| compound | space group | functional | result |
|---|---|---|---|
| Ta5Pd2 | I4/mmm | MACE-MPA-0 (machine-learned potential) | C44 73.62 GPa; polycrystalline Poisson's ratio ν (Hill average) 0.356; polycrystalline longitudinal sound velocity 4.285 km/s; isotropic aggregate VS 2.027 km/s; elastic-constant Debye temperature TD 262.6 K |
| InAl₅As₆ | R3, no. 146 | PET-OMAD-S (machine-learned potential) | C44 28.37 GPa; polycrystalline Poisson's ratio ν (Hill average) 0.281; calculated Vickers hardness (empirical relation) 5.042 GPa; polycrystalline longitudinal sound velocity 5.182 km/s; isotropic aggregate VS 2.858 km/s; elastic-constant Debye temperature TD 330.2 K |